First-principles data

| compound | symmetry | system | method | remark | result |
|---|---|---|---|---|---|
| amorphous In-Ga oxide (In:Ga = 1:1) | - | O atom (bonded to 1 In and 2 Ga; 3.75 Å from the defect) at interstitial H (charge -1; as a hydroxyl; nearest metals Ga at 2.3 Å, In at 2.5 Å, In at 2.8 Å, In at 3.1 Å and In at 3.4 Å) | r²SCAN | not checked against measurements; a learned potential made the glass; metals trap two of the electrons, and in HSE06 such forms are almost never as stable as charge +1; includes a lasting rearrangement of the glass; without the cell's charged background, about 0.2 eV higher per unit of positive charge; with the core hole its sign may differ | initial-state O 1s core-level binding energy shift relative to the O average in the defect-free film -0.24 eV; O 1s BE shift (initial state only, same atom, defective minus pristine) -0.52 eV |
| zinc-blende SiGe | F-43m | interstitial Si, an ordered alloy, charge +1, spin 1/2, about C1 symmetry, nucleus: Si with 4 Ge at 2.38 to 2.40 Å, 3.47 Å from the atom with the most spin | r2SCAN on HSE06 geometries | this charge is never the stable one; sensitive to the k-mesh | ∫(ρ↑ − ρ↓) dV over the atom's Voronoi cell 0.016 electrons |
| amorphous InGaZnO4 of low density (4.75 g/cm³) | - | O atom (bonded to 1 Ga and 2 Zn; 3.21 Å from the defect) at interstitial H (charge +1; as a hydroxyl; nearest metals Zn at 2.3 Å, Zn at 2.4 Å, In at 2.6 Å, Zn at 2.7 Å and Ga at 2.9 Å) | LAK on r2SCAN geometries | such values missed their lab check; a learned potential made the glass; the sign means little, as η is near 1 | ¹⁷O quadrupole coupling C_Q (eQV_zz/h) -4.56 MHz |
| α-quartz SiO2 | P3221 | F on O's site next to a vacancy of O, in its lowest form at each charge | DD-r2SCAN | not checked against measurements | V_rel (q = -1, E_F = VBM) -13.0 Å^3; relaxation volume of the defect with charge -1, electron chemical potential at the CBM -33.7 Å^3; strain derivative of the defect formation energy, dE_f/dε, for biaxial tension in the (001) plane, q = -1, E_F at the VBM 35 meV/%; strain derivative of the defect formation energy for uniaxial stress along [100] (tensile strain positive), charge state -1, E_F at the VBM, minimum over defect orientations -10 meV/%; strain coefficient of the formation energy (tension positive) for uniaxial loading along [100] with free lateral relaxation, most positive over orientations, charge -1, Fermi level at E_V 45 meV/% |
| bare (110) face of tungsten | - | reaction BuCCH → C6H9* + H* (by C-H scission; BuCCH = 1-hexyne), at a gas pressure of 10 Pa, in a 1.13 nm² simulation cell | transition-state theory on rev-vdW-DF2//r2SCAN+rVV10 | this method missed its lab check on sticking probabilities | Arrhenius activation energy of the surface reaction starting from the adsorbed state at 250 °C 1.01 eV; log10 k_fwd (k_fwd in s⁻¹, adsorbed reactant) at 250 °C 3.9; log10(k_rev/s⁻¹) at 250 °C 3.0; log10 of the probability of reaction per gas-surface collision at 250 °C 0.0 |
| the reaction SiH2I2* → SiH2I* + I* on Ru/Si-terminated CsCl-type RuSi(110) | - | - | rev-vdW-DF2 | not checked against measurements | reaction energy E_rxn, non-interacting separate adsorbates -0.68 eV |
| gas-phase dissociative electron attachment e⁻ + SnMe3(NHMe) → SnMe3⁻ + NHMe | - | - | PBE0-D3(BJ)//ωB97X-D3(BJ) | not checked against measurements | reaction threshold energy from thermochemistry at 0 K 1.35 eV |
| freestanding (100) film of cubic-phase CeO₂ (fluorite, space group Fm-3m) with a thickness of 2 cation layers | - | no adsorbates | r2SCAN on r2SCAN+rVV10 geometries | not checked against measurements; it may have no barrier to the lower form; only metastable | specific surface energy (mean of both faces) 1.76 J/m2; energy relative to the bulk cubic (fluorite, Fm-3m) phase 1616.1 meV per cation; unsigned vacuum potential jump ΔV_vac between opposite faces 0.04 eV |
| hydroxylated rutile SnO2(110), with 4.7 terminal OH and 4.7 bridging OH per nm² | - | surface O atom (bonded to 3 Sn; 2.2 Å below the surface's top heavy atom; one of 6 alike) | r2SCAN+rVV10 | - | smallest bond length d(O–Sn) 2.04 Å; largest bonded O–Sn distance 2.08 Å |
| the reaction (CH3)3CNH2* → (CH3)3CNH* + H* on N/Ti-terminated TiN(100) | - | - | optB88-vdW//rev-vdW-DF2 | not checked against measurements | reaction energy E_rxn, non-interacting separate adsorbates 0.60 eV |
| clean (001) surface of C54-type TiSi₂ | - | MoCl5 adsorbed on a full inhibitor layer of acetic acid (bound by AcOH → C2H3O2* + H*; 3.2 per nm²), at a gas pressure of 10 Pa, in a 1.57 nm² simulation cell | transition-state theory on optB88-vdW//r2SCAN+rVV10 | not checked against measurements; the slab has a lower form; with estimated vibrations | log10 of the fractional coverage of physisorbed or chemisorbed intact molecules in equilibrium with the gas at 400 °C, not counting reactions -3.8 |
| Si | - | Zn–As defect pair (ZnSi–AsSi), charge -1, atom: Si with 1 Zn at 2.34 Å and 3 Si at 2.34 Å, 2.3 Å from the defect | PBEsol ΔSCF on r2SCAN geometries | such values missed their lab check; one k-point can split like atoms by about 0.3 eV; the frozen core may make Si's shifts 10 to 20% too large | Si 2p core-level shift relative to the perfect crystal -0.91 eV |
| AlN | - | Fe in an interstitial position (Feᵢ), defect charge +1, spin magnetic moment 3 μ_B | GGA-PBEsol | - | Fe-N bond length (3 nearest N atoms) 2.03 Å; k_stretch(Fe–N) for the 3 nearest N atoms 6.9 eV/Å²; Fe-Al bond length (3 nearest Al atoms) 2.25 Å; k_stretch(Fe–Al) for the 3 nearest Al atoms 9.3 eV/Å²; iron–aluminum separation for the 4th to 6th closest neighbouring aluminum atoms 2.41 Å; k_stretch(Fe–Al) for the 4th–6th nearest Al 5.2 eV/Å² |
| F-loss channel forming Ir(NH₂)⁻ in DEA to gaseous IrF(NH₂) | - | - | B2GP-PLYP-D3(BJ)//ωB97X-D3(BJ) | not checked against measurements; a ground state's spin is unsure; spin-contaminated | reaction threshold energy from thermochemistry at 0 K 3.71 eV |
| amorphous MoO₃ with an OH density of 4.1 nm⁻², as a model of native Mo oxide | - | reaction O-H* + Hf(NMe2)4 → O-Hf(NMe2)3* + HNMe2 (Hf(NMe2)4 = tetrakis(dimethylamido)hafnium) at a full inhibitor layer of (dimethylamino)trimethylsilane (bound by SiMe3(NMe2) + H* → SiC3H9* + C2H7N; 2.7 per nm²), 1.46 nm² supercell | optB88-vdW//r2SCAN+rVV10 | not checked against measurements; a surface atom is drawn up, over an unknown barrier; may be too low, as electrons probably enter the slab's coarsely sampled conduction band; one patch of a glass that a learned potential made | reaction energy from the separated reactants to the adsorbed products -1.88 eV; E(separated products) − E(separated reactants) -1.00 eV |
| bare (101̄0) surface of wurtzite ZnO | - | reaction MoO2Cl2 → MoO2Cl* + Cl* (dissociative adsorption), 1.34 nm² surface cell | r2SCAN+rVV10 | this method missed its lab check on barriers; a lower path may exist | surface reaction barrier from the adsorbed reactant, E_act 0.22 eV; apparent activation energy (TS relative to the separated reactants) -2.18 eV; backward reaction barrier 0.94 eV |